Q: What does hybrid DFT (HSE06) give for MgZnSSe in Cm?
A: The average nearest-neighbor distance around Zn (CN = 4) is 2.432 Å.